PBEsol predicts that Ge-site Pb in BaPdGeSi2 (space group I4mm) (1 in 5) has a DOS within ~0.4 eV of EF of 0.333 states/eV per atom.
PBEsol gives neutral antisite Ni on the Fe sublattice in Fe4Pt4Ni5 (space group P-1) (26-atom cell) (remark: doubtful: it relaxed to a cell whose proportions differ from the given one's by over 8%) a DOS within ~0.4 eV of EF of 0.950 states/eV per atom, a near-EF spin polarization of -44.40 %, a total spin moment per cell of 30.34 μB and a maximum local spin moment of 2.951 μB.
r2SCAN gives a neutral Mo interstitial in MoSiC2 (space group R3m) (32-atom cell) a DOS within ~0.4 eV of EF of 0.279 states/eV per atom.
AM05 gives Ta8Pd (space group I4/mmm) a DOS within ~0.4 eV of EF of 0.873 states/eV per atom.
vdW-DF2 predicts that a neutral La-site vacancy (site 2 of 2) in La3TiPd12 (space group P4/mmm) (32-atom cell) has a DOS within ~0.4 eV of EF of 0.491 states/eV per atom.
HSE06 predicts that Nb2Pd9Zn (space group P4/mmm) (remark: doubtful: the average over energy may be far from the value at the Fermi level itself, and can even change the other way) has a DOS within ~0.4 eV of EF of 0.385 states/eV per atom.
PBEsol predicts that a neutral O-site vacancy (site 4 of 4) in Sr3NbTi2O9 (space group Cmmm) (30-atom cell) has a DOS within ~0.4 eV of EF of 0.285 states/eV per atom.
r2SCAN gives Sc-site Ta (site 1 of 2) in Sc4InSnC2 (space group P-6m2) (1 in 16) a DOS within ~0.4 eV of EF of 0.396 states/eV per atom.
r2SCAN predicts that a neutral Ga-site vacancy in ordered SrPtGa0.5Al0.5 (space group C2/c) (24-atom cell) has a DOS within ~0.4 eV of EF of 0.496 states/eV per atom.
r2SCAN gives CoIn8 (space group P31m) a DOS within ~0.4 eV of EF of 0.474 states/eV per atom.
r2SCAN predicts that Hf2TiGe2 (space group P4/mbm) has a DOS within ~0.4 eV of EF of 0.700 states/eV per atom.
PBEsol gives Zn2CdInGa2 (space group P4mm) a DOS within ~0.4 eV of EF of 0.372 states/eV per atom.
r2SCAN gives Ca2PdCuP2 (space group P-6m2) a DOS within ~0.4 eV of EF of 0.307 states/eV per atom.
HSEsol predicts that V2CrMn (space group P4/mmm) has a DOS within ~0.4 eV of EF of 0.468 states/eV per atom.
HSE06 gives a neutral Ga-on-Ir antisite in BaIrPtGa2 (space group P4/nmm) (30-atom cell) a DOS within ~0.4 eV of EF of 0.395 states/eV per atom.
optPBE-vdW gives Mo8IrRuPt4Ni2 (space group Imm2) a DOS within ~0.4 eV of EF of 0.984 states/eV per atom and a Mo4RuPt2Ni–Mo4IrPt2Ni mixing energy (Amm2 endmembers as reference) of 0.197 meV atom⁻¹.
revTPSS gives Ti substituting for Ru in Ru2Al3 (space group I4/mmm) (1 in 10) a DOS within ~0.4 eV of EF of 0.293 states/eV per atom.
MS-B86bl predicts that Nb substituting for Pt in TiSnPt2Se8 (space group P-1) (1 in 4) has a DOS within ~0.4 eV of EF of 0.206 states/eV per atom.
LDA gives Rh-site Ir in TiRhAl5 (space group P4/mmm) (1 in 4) a DOS within ~0.4 eV of EF of 0.417 states/eV per atom.
OFR2 gives Ba2Ag6As5 (space group I4/mmm) a DOS within ~0.4 eV of EF of 0.233 states/eV per atom.
HSE06 predicts that Y-site Zr (site 1 of 2) in LaY4In5 (space group P4/mmm) (1 in 16) has a DOS within ~0.4 eV of EF of 0.471 states/eV per atom.
r2SCAN predicts that a neutral Sn-site vacancy in HfSnS2 (space group R-3m) (36-atom cell) has a DOS within ~0.4 eV of EF of 0.389 states/eV per atom.
vdW-DF3-opt2 predicts that B substituting for C (site 2 of 3) in Mo4C3Si (space group Pmm2) (16.7% B) has a DOS within ~0.4 eV of EF of 0.441 states/eV per atom.
PBEsol predicts that C-site Cl in YRu2Zn2C (space group P4/mmm) (1 in 4) has a DOS within ~0.4 eV of EF of 0.445 states/eV per atom.